First-principles data

formula & symmetry & functional & result \\
\hline
C₁₀H₁₂CdN₁₀O₁₂ & P1̄, no. 2 & r²SCAN+rVV10 & distance to the next valence band 0.20 eV \\
Tl₂PbTa₂O₇ & I4/mmm, no. 139 & r²SCAN shifted to the HSE06 gap & onset of direct absorption at 1 per μm 3.71 eV; calculated onset above band gap 0.69 eV; onset of direct absorption at 10 per μm 3.95 eV; direct absorption at 589 nm 0.00 per μm; efficiency of an ideal solar cell 0.5 μm thick by direct absorption 0.4 % \\
K₃TbGe₃O₈(OH)₂ & Pnma, no. 62 & r²SCAN & mean Bader basin volume (K) 20.6 Å³; mean Bader basin volume (Tb) 14.1 Å³; mean Bader basin volume (Ge) 8.1 Å³; mean Bader basin volume (O) 17.8 Å³; mean Bader basin volume (H) 1.5 Å³ \\
PbC₁₂N₄H₁₀Cl₂ & P1̄, no. 2 & r²SCAN+rVV10 & elastic constant (C11) 13.9 GPa; elastic constant (C12) 5.9 GPa; elastic constant (C13) 5.0 GPa; elastic constant (C22) 50.6 GPa; elastic constant (C23) 22.3 GPa; elastic constant (C33) 17.4 GPa \\
Ti₃Rh₂ & P4/mmm, no. 123 & r²SCAN & plasma frequency 4.07 eV; rms Fermi velocity 3.23 ×10⁵ m/s; resistivity times mean free path 10.0 ×10⁻¹⁶ Ω m²; lowest plasma frequency 2.41 eV; highest plasma frequency 4.69 eV; resistivity times mean free path along best axis 7.72 ×10⁻¹⁶ Ω m² \\
ordered Y₂Mg₀.₅Zn₂.₅ & P4/mmm, no. 123 & r²SCAN & electrons per atom (filled shells, Y 4d) 2.6; band centre from the Fermi level (filled shells, Y 4d) -1.78 eV; electrons per atom (filled shells, Zn 3d) 9.9; band centre from the Fermi level (filled shells, Zn 3d) -7.28 eV \\
potassium manganate(V) & P2₁3, no. 198 & r²SCAN+U & mean Bader basin volume (K) 19.6 Å³; mean Bader basin volume (Mn) 7.9 Å³; mean Bader basin volume (O) 17.9 Å³ \\
ordered Ba₀.₅Sr₀.₅As₃ & Cm, no. 8 & r²SCAN+rVV10 & reflectance (450 nm) 39 %; reflectance (550 nm) 40 %; reflectance (633 nm) 37 %; reflectance (650 nm) 36 % \\